According to GGA-PBEsol, tetragonal Sr₄MgS₅ (space group I4/mmm) has an effective mass of electrons of 0.43 m_0.